Relaxed structures from a DFT study of interstitial Cu at the Se core of the 30° Shockley partial in ZnSe (F-43m)

They can include metastable forms and reference structures, such as a clean host or a free molecule. Learned potentials proposed many of the starting structures, and made any amorphous part.

The defect in the dipole's cell (CuSe288Zn288, charge +3), relaxed in r2SCAN:
577
Lattice="21.4935 -19.6491 0.9503 20.2659 19.6491 -1.1305 0 0 16.0278" pbc="T T T"
Se 11.008 9.386 -0.528
Zn 27.232 10.226 -0.532
Se 27.225 12.665 -0.497
Se 15.698 6.122 -0.37
Zn 24.954 6.956 -0.414
Se 17.988 9.387 -0.375
Se 24.932 9.398 -0.435
Zn 13.333 10.193 -0.433
Zn 20.301 10.203 -0.375
Se 13.355 12.664 -0.432
Se 20.306 12.658 -0.354
Zn 15.684 13.466 -0.361
Zn 22.615 13.481 -0.39
Zn 22.723 3.676 -0.268
Se 22.66 6.122 -0.35
Zn 18.014 6.932 -0.34
Se 22.65 15.937 -0.318
Zn 18.068 16.761 -0.267
Se 25.237 -0.43 -0.074
Zn 20.593 0.403 -0.101
Zn 27.485 0.457 -0.097
Se 11.419 -0.447 0.011
Zn 25.423 -2.887 0.118
Se 30.202 -3.628 0.232
Zn 11.527 -2.894 0.243
Se 27.865 -6.953 0.251
Zn 30.185 -6.128 0.327
Zn 9.274 -6.2 0.495
Se 9.25 -3.755 0.523
Zn 32.554 -2.914 0.575
Cu 8.011 -0.535 0.56
Se 37.231 -3.718 0.663
Zn 4.691 -2.883 0.748
Se 39.697 -0.427 0.816
Se 4.795 -0.418 0.894
Se 32.773 -0.42 0.858
Zn 37.413 0.417 0.861
Zn 2.509 0.438 0.956
Se 37.587 2.865 1.057
Zn 5.117 3.691 1.214
Zn 33.084 3.788 1.199
Se 33.068 6.205 1.262
Zn 30.741 0.663 1.403
Zn 7.517 6.916 1.418
Se 9.93 2.821 1.514
Se 30.755 3.029 1.45
Zn 28.411 7.015 1.453
Se 28.406 9.445 1.461
Zn 26.066 13.465 1.522
Zn 12.261 3.66 1.631
Se 12.198 6.117 1.555
Se 26.13 6.151 1.586
Zn 14.521 6.931 1.623
Se 14.505 9.391 1.579
Se 21.464 9.39 1.625
Zn 16.826 10.199 1.627
Zn 23.769 10.209 1.577
Se 16.841 12.66 1.642
Se 23.761 12.657 1.603
Se 16.962 2.859 1.731
Se 23.894 2.851 1.744
Zn 26.16 3.715 1.661
Se 19.19 6.124 1.669
Zn 21.496 6.941 1.654
Zn 19.16 13.478 1.656
Se 19.21 15.937 1.728
Zn 21.525 16.776 1.702
Zn 19.267 3.675 1.751
Se 14.868 -0.418 1.922
Se 21.766 -0.423 1.919
Se 28.703 -0.412 1.931
Zn 17.156 0.415 1.897
Zn 24.055 0.407 1.909
Zn 10.242 0.426 1.965
Se 24.263 -16.769 2.117
Zn 19.641 -15.942 2.136
Se 19.614 -3.681 2.074
Se 26.634 -3.679 2.143
Zn 14.982 -2.865 2.112
Zn 21.923 -2.874 2.073
Se 19.704 -13.493 2.207
Se 26.667 -13.505 2.239
Zn 22.024 -12.669 2.195
Se 22.042 -10.215 2.209
Zn 17.415 -9.393 2.238
Zn 24.363 -9.409 2.231
Se 17.377 -6.945 2.207
Se 24.353 -6.947 2.189
Zn 26.674 -6.152 2.237
Zn 19.689 -6.134 2.167
Se 12.69 -3.708 2.238
Zn 28.958 -2.897 2.19
Zn 15.123 -12.645 2.286
Se 29.022 -10.258 2.327
Se 15.102 -10.208 2.313
Zn 12.742 -6.154 2.312
Zn 31.339 -9.429 2.41
Se 31.354 -6.947 2.352
Zn 10.455 -9.406 2.461
Se 10.437 -6.967 2.492
Zn 33.689 -6.174 2.517
Se 33.736 -3.695 2.582
Zn 8.103 -2.963 2.57
Se 5.8 -3.739 2.73
Zn 36.089 -2.9 2.671
Se 8.134 -0.536 2.828
Zn 40.857 0.424 2.83
Se 36.244 -0.433 2.853
Zn 5.922 0.472 2.927
Zn 33.995 0.46 2.883
Se 1.39 -0.413 2.964
Zn 36.48 3.717 3.074
Se 6.296 2.879 3.226
Se 34.157 2.886 3.181
Zn 31.91 7.013 3.28
Se 8.681 6.084 3.442
Se 29.591 6.228 3.443
Zn 8.688 3.606 3.459
Zn 29.554 3.818 3.469
Zn 11.005 6.923 3.538
Se 11.01 9.396 3.479
Zn 27.237 10.24 3.477
Se 27.233 12.679 3.511
Se 15.706 6.131 3.637
Zn 24.959 6.965 3.594
Se 17.995 9.394 3.632
Se 24.938 9.408 3.573
Zn 13.336 10.2 3.575
Zn 20.308 10.21 3.632
Se 13.358 12.669 3.576
Zn 15.688 13.47 3.647
Zn 22.625 13.489 3.618
Se 13.473 2.857 3.661
Se 27.332 2.884 3.669
Zn 15.785 3.68 3.719
Zn 22.73 3.683 3.742
Se 22.667 6.129 3.659
Zn 18.022 6.941 3.666
Se 20.315 12.665 3.653
Se 22.664 15.946 3.692
Zn 18.075 16.764 3.742
Se 20.441 2.854 3.766
Se 11.482 -0.454 3.936
Se 18.313 -0.414 3.917
Se 25.235 -0.429 3.932
Zn 13.742 0.423 3.925
Zn 20.607 0.408 3.913
Zn 27.483 0.458 3.909
Se 20.778 -16.775 4.131
Zn 23.104 -15.94 4.121
Se 16.145 -3.683 4.117
Se 23.109 -3.685 4.092
Zn 18.447 -2.863 4.07
Zn 25.423 -2.887 4.125
Se 23.176 -13.488 4.196
Zn 18.566 -12.665 4.219
Zn 25.502 -12.675 4.235
Se 18.567 -10.215 4.238
Se 25.53 -10.216 4.242
Zn 20.883 -9.401 4.213
Se 20.857 -6.947 4.176
Zn 16.215 -6.133 4.21
Zn 23.173 -6.144 4.184
Se 30.203 -3.624 4.238
Zn 11.536 -2.896 4.248
Se 16.249 -13.489 4.278
Zn 13.941 -9.398 4.324
Zn 27.857 -9.414 4.31
Se 13.91 -6.957 4.306
Se 27.863 -6.94 4.257
Zn 30.186 -6.123 4.335
Se 11.627 -10.206 4.444
Zn 9.28 -6.17 4.519
Se 9.261 -3.733 4.566
Zn 32.555 -2.912 4.582
Se 37.237 -3.714 4.671
Zn 4.705 -2.866 4.76
Se 39.709 -0.424 4.828
Se 4.816 -0.406 4.923
Se 32.771 -0.418 4.864
Zn 37.421 0.418 4.87
Zn 2.531 0.441 4.982
Se 37.591 2.866 5.065
Zn 5.103 3.708 5.212
Zn 33.084 3.788 5.204
Se 33.069 6.205 5.265
Zn 30.739 0.664 5.408
Zn 7.504 6.95 5.408
Se 9.925 2.825 5.498
Se 30.755 3.029 5.455
Zn 28.412 7.016 5.46
Se 28.408 9.445 5.466
Zn 26.084 13.494 5.529
Zn 12.246 3.668 5.618
Se 12.198 6.125 5.557
Se 26.131 6.152 5.593
Zn 14.522 6.934 5.626
Se 14.507 9.395 5.586
Se 21.47 9.398 5.633
Zn 16.829 10.202 5.633
Zn 23.775 10.222 5.583
Se 16.845 12.663 5.65
Se 23.777 12.672 5.61
Se 16.965 2.861 5.741
Zn 26.161 3.716 5.668
Se 19.192 6.128 5.677
Zn 21.498 6.947 5.661
Zn 19.165 13.48 5.662
Se 19.219 15.94 5.737
Zn 21.536 16.778 5.711
Zn 10.289 0.398 5.839
Se 23.896 2.852 5.753
Zn 19.269 3.679 5.758
Se 14.876 -0.417 5.942
Se 21.771 -0.422 5.934
Se 28.702 -0.412 5.937
Zn 17.161 0.416 5.911
Zn 24.058 0.408 5.92
Se 24.257 -16.763 6.122
Zn 19.646 -15.943 6.145
Se 19.616 -3.681 6.084
Zn 14.989 -2.866 6.12
Zn 21.924 -2.874 6.082
Se 19.707 -13.493 6.216
Se 26.661 -13.489 6.244
Zn 22.028 -12.672 6.205
Se 22.044 -10.217 6.218
Zn 17.415 -9.392 6.245
Zn 24.366 -9.41 6.243
Se 17.377 -6.944 6.214
Se 24.353 -6.948 6.198
Zn 26.674 -6.152 6.249
Zn 19.689 -6.134 6.174
Se 12.704 -3.712 6.241
Se 26.634 -3.679 6.152
Zn 28.957 -2.897 6.198
Zn 15.123 -12.643 6.291
Se 15.101 -10.206 6.318
Se 29.018 -10.233 6.33
Zn 12.751 -6.153 6.317
Zn 31.342 -9.423 6.417
Se 31.355 -6.942 6.359
Zn 10.46 -9.417 6.463
Se 10.45 -6.984 6.49
Zn 33.691 -6.172 6.525
Se 33.737 -3.694 6.589
Zn 8.143 -2.87 6.604
Se 5.842 -3.705 6.736
Zn 36.088 -2.899 6.677
Se 8.208 -0.437 6.824
Zn 40.869 0.424 6.844
Se 36.242 -0.433 6.856
Zn 5.971 0.481 6.921
Zn 33.993 0.461 6.888
Se 1.409 -0.412 6.985
Zn 36.48 3.718 7.08
Se 6.286 2.899 7.219
Se 34.156 2.888 7.188
Zn 31.913 7.005 7.286
Zn 8.663 3.682 7.415
Se 8.671 6.134 7.427
Se 29.591 6.224 7.448
Zn 29.554 3.815 7.475
Zn 11.008 6.923 7.544
Se 11.011 9.396 7.486
Zn 27.236 10.236 7.482
Se 27.233 12.675 7.517
Se 15.698 6.128 7.644
Zn 24.957 6.963 7.6
Se 17.992 9.392 7.639
Se 24.936 9.406 7.58
Zn 13.336 10.198 7.582
Zn 20.306 10.209 7.638
Se 13.358 12.667 7.583
Zn 22.628 13.49 7.623
Se 13.458 2.857 7.653
Se 27.332 2.882 7.676
Zn 15.774 3.679 7.722
Zn 22.727 3.681 7.749
Se 22.664 6.127 7.666
Zn 18.015 6.938 7.673
Se 20.317 12.665 7.66
Zn 15.687 13.468 7.653
Se 22.677 15.947 7.701
Zn 18.071 16.761 7.747
Se 20.436 2.851 7.775
Se 11.477 -0.463 7.921
Se 18.307 -0.417 7.934
Se 25.237 -0.43 7.942
Zn 13.727 0.436 7.929
Zn 20.602 0.406 7.925
Zn 27.485 0.457 7.917
Se 20.784 -16.775 8.142
Zn 23.112 -15.943 8.135
Se 16.146 -3.686 8.13
Se 23.11 -3.687 8.1
Zn 18.447 -2.866 8.08
Zn 25.423 -2.888 8.133
Se 23.181 -13.491 8.208
Zn 18.565 -12.664 8.225
Se 18.565 -10.215 8.245
Zn 20.882 -9.402 8.22
Se 20.856 -6.948 8.183
Zn 16.214 -6.134 8.219
Zn 23.172 -6.145 8.192
Se 30.202 -3.625 8.246
Zn 11.547 -2.888 8.248
Se 16.247 -13.488 8.284
Zn 25.51 -12.682 8.254
Se 25.533 -10.221 8.255
Zn 13.942 -9.398 8.331
Zn 27.861 -9.423 8.331
Se 13.91 -6.957 8.316
Se 27.864 -6.946 8.269
Zn 30.185 -6.125 8.343
Se 11.631 -10.217 8.448
Zn 9.287 -6.202 8.508
Se 9.282 -3.769 8.55
Zn 32.554 -2.913 8.589
Se 37.234 -3.717 8.677
Zn 4.722 -2.863 8.759
Se 39.698 -0.426 8.826
Se 4.875 -0.408 8.932
Se 32.771 -0.418 8.87
Zn 9.437 0.375 8.939
Zn 37.413 0.42 8.873
Zn 2.567 0.434 9.002
Se 37.59 2.866 9.072
Zn 5.126 3.685 9.236
Zn 33.084 3.787 9.213
Se 33.068 6.204 9.275
Zn 30.739 0.663 9.415
Se 9.822 2.785 9.409
Zn 7.52 6.913 9.447
Se 30.755 3.028 9.463
Zn 28.41 7.008 9.465
Se 28.405 9.435 9.471
Zn 26.076 13.474 9.537
Zn 12.187 3.587 9.606
Se 12.168 6.067 9.56
Se 26.128 6.147 9.599
Zn 14.491 6.903 9.633
Se 14.494 9.37 9.593
Se 21.462 9.389 9.639
Zn 16.816 10.187 9.64
Zn 23.769 10.211 9.59
Se 23.768 12.661 9.617
Se 16.947 2.852 9.746
Zn 26.159 3.711 9.675
Se 19.183 6.119 9.683
Zn 21.49 6.939 9.667
Se 16.838 12.65 9.656
Zn 19.156 13.472 9.668
Se 19.21 15.932 9.741
Zn 21.525 16.769 9.712
Se 23.894 2.848 9.76
Zn 19.256 3.67 9.764
Se 21.77 -0.426 9.942
Se 28.703 -0.413 9.945
Zn 17.136 0.41 9.92
Zn 24.057 0.405 9.928
Se 14.837 -0.425 9.951
Se 24.272 -16.77 10.135
Se 19.616 -3.684 10.093
Zn 14.973 -2.877 10.124
Zn 21.924 -2.877 10.09
Zn 19.645 -15.942 10.152
Se 19.705 -13.493 10.222
Zn 22.026 -12.671 10.212
Se 22.042 -10.217 10.225
Se 17.376 -6.945 10.224
Se 24.352 -6.95 10.205
Zn 19.688 -6.137 10.182
Se 26.634 -3.681 10.159
Zn 28.957 -2.899 10.206
Se 26.671 -13.509 10.264
Zn 15.121 -12.643 10.299
Se 29.022 -10.259 10.348
Se 15.099 -10.206 10.327
Zn 17.413 -9.393 10.252
Zn 24.364 -9.411 10.251
Zn 12.745 -6.15 10.324
Zn 26.673 -6.154 10.257
Se 12.687 -3.71 10.262
Zn 31.339 -9.432 10.426
Se 31.353 -6.949 10.367
Zn 10.462 -9.437 10.465
Se 10.453 -7.008 10.487
Zn 33.688 -6.175 10.532
Se 33.734 -3.697 10.595
Zn 8.144 -2.947 10.563
Se 5.828 -3.727 10.748
Zn 36.085 -2.901 10.683
Se 8.279 -0.552 10.794
Zn 40.851 0.425 10.838
Se 36.239 -0.434 10.862
Zn 33.991 0.46 10.896
Se 1.384 -0.419 10.967
Zn 6.032 0.395 10.986
Zn 36.478 3.717 11.087
Se 6.294 2.83 11.246
Se 34.155 2.887 11.196
Zn 31.91 7.006 11.296
Zn 8.678 3.531 11.442
Zn 29.554 3.813 11.482
Se 8.685 6.029 11.453
Se 29.589 6.223 11.456
Zn 10.998 6.897 11.547
Se 11.005 9.374 11.491
Zn 27.227 10.212 11.487
Se 27.219 12.648 11.524
Se 15.682 6.105 11.647
Zn 24.952 6.951 11.606
Se 17.982 9.378 11.646
Se 24.926 9.392 11.586
Zn 13.329 10.187 11.587
Zn 20.296 10.197 11.644
Se 13.353 12.658 11.588
Zn 22.614 13.476 11.629
Se 13.409 2.824 11.656
Se 27.332 2.88 11.683
Zn 15.734 3.65 11.722
Se 22.657 6.119 11.672
Zn 18.001 6.921 11.678
Se 20.304 12.653 11.666
Zn 15.682 13.463 11.659
Se 22.652 15.932 11.704
Se 20.429 2.845 11.779
Zn 22.722 3.674 11.755
Zn 18.067 16.76 11.752
Se 18.295 -0.422 11.935
Se 25.238 -0.432 11.948
Zn 13.596 0.383 11.894
Zn 20.595 0.401 11.929
Zn 27.485 0.456 11.924
Se 11.325 -0.52 11.995
Se 20.783 -16.776 12.147
Zn 23.111 -15.944 12.14
Se 16.138 -3.686 12.137
Se 23.111 -3.688 12.108
Zn 18.442 -2.872 12.086
Zn 25.424 -2.889 12.141
Se 23.179 -13.492 12.213
Zn 18.563 -12.665 12.232
Zn 20.881 -9.403 12.227
Se 20.856 -6.949 12.19
Zn 16.21 -6.136 12.228
Zn 23.172 -6.147 12.199
Se 16.246 -13.489 12.291
Zn 25.509 -12.686 12.26
Se 18.564 -10.216 12.252
Se 25.532 -10.225 12.261
Zn 13.938 -9.4 12.338
Zn 27.861 -9.428 12.337
Se 13.904 -6.958 12.324
Se 27.863 -6.951 12.276
Se 30.202 -3.628 12.253
Zn 11.533 -2.898 12.292
Zn 30.184 -6.128 12.35
Se 11.626 -10.215 12.462
Zn 9.279 -6.26 12.504
Se 9.277 -3.839 12.53
Zn 32.553 -2.915 12.596
Se 37.23 -3.721 12.682
Zn 4.692 -2.883 12.77
Se 39.695 -0.427 12.83
Se 4.782 -0.425 12.916
Se 32.771 -0.42 12.878
Zn 37.411 0.417 12.879
Zn 2.505 0.442 12.983
Se 37.588 2.865 13.078
Zn 5.124 3.676 13.24
Zn 33.082 3.788 13.221
Se 33.066 6.205 13.285
Zn 30.739 0.662 13.423
Zn 7.525 6.894 13.435
Se 9.925 2.78 13.522
Se 30.754 3.028 13.471
Zn 28.409 7.005 13.474
Se 28.403 9.433 13.48
Zn 26.059 13.448 13.541
Zn 12.235 3.65 13.643
Se 12.191 6.107 13.573
Se 26.127 6.145 13.606
Zn 14.513 6.922 13.642
Se 14.5 9.383 13.599
Se 21.456 9.381 13.646
Zn 16.821 10.193 13.647
Zn 23.761 10.199 13.597
Se 23.753 12.647 13.624
Se 16.935 2.849 13.746
Zn 26.159 3.71 13.682
Se 19.177 6.113 13.688
Zn 21.485 6.932 13.674
Se 16.837 12.654 13.662
Zn 19.155 13.473 13.675
Se 19.203 15.932 13.747
Zn 21.517 16.77 13.72
Se 23.892 2.847 13.766
Zn 19.248 3.664 13.768
Se 14.799 -0.423 13.925
Se 21.768 -0.427 13.944
Zn 17.113 0.408 13.908
Zn 24.056 0.404 13.933
Se 28.703 -0.414 13.953
Zn 10.318 0.376 13.972
Se 24.264 -16.769 14.143
Se 19.615 -3.685 14.098
Zn 14.974 -2.866 14.131
Zn 21.923 -2.878 14.095
Zn 19.643 -15.943 14.158
Se 19.704 -13.494 14.228
Zn 22.024 -12.672 14.217
Se 22.042 -10.218 14.231
Se 24.352 -6.95 14.212
Se 17.376 -6.947 14.229
Zn 19.687 -6.137 14.189
Se 26.635 -3.682 14.166
Zn 28.958 -2.899 14.213
Se 26.671 -13.518 14.264
Zn 15.12 -12.644 14.306
Se 29.024 -10.275 14.348
Se 15.098 -10.207 14.334
Zn 17.412 -9.394 14.259
Zn 24.363 -9.411 14.256
Zn 12.74 -6.172 14.337
Zn 26.674 -6.155 14.263
Se 12.689 -3.728 14.28
Se 8.1 -0.596 14.324
Zn 31.339 -9.439 14.429
Se 31.352 -6.956 14.372
Zn 10.456 -9.434 14.482
Se 10.441 -7 14.511
Zn 33.687 -6.179 14.537
Zn 8.109 -3.023 14.522
Se 33.734 -3.7 14.602
Se 5.796 -3.756 14.75
Zn 36.085 -2.902 14.69
Zn 40.844 0.423 14.847
Se 36.241 -0.435 14.87
Zn 5.944 0.449 14.929
Zn 33.993 0.459 14.903
Se 1.371 -0.419 14.975
Zn 36.478 3.717 15.093
Se 34.155 2.886 15.202
Se 6.309 2.853 15.252
Zn 31.909 7.01 15.306
Zn 8.702 3.585 15.468
Zn 29.554 3.815 15.49
Se 8.685 6.063 15.466
Se 29.59 6.225 15.465
Zn 11.006 6.912 15.56
Se 13.454 2.849 15.68
Se 27.332 2.882 15.69
Zn 15.769 3.671 15.741
Se 20.43 2.848 15.782
Se 18.291 -0.417 15.924
Zn 13.701 0.413 15.942
Zn 23.104 -15.941 16.147
Se 16.137 -3.685 16.138
Se 23.11 -3.687 16.113
Zn 18.442 -2.866 16.089
Se 20.778 -16.776 16.154
Se 23.178 -13.49 16.218
Zn 18.563 -12.665 16.239
Zn 20.881 -9.402 16.233
Se 20.856 -6.948 16.197
Zn 16.212 -6.135 16.232
Zn 23.172 -6.145 16.204
Se 16.246 -13.49 16.298
Zn 25.508 -12.685 16.259
Se 18.565 -10.216 16.259
Se 25.532 -10.224 16.264
Zn 13.94 -9.403 16.348
Zn 27.863 -9.432 16.335
Se 13.907 -6.961 16.335
Se 11.625 -10.209 16.475
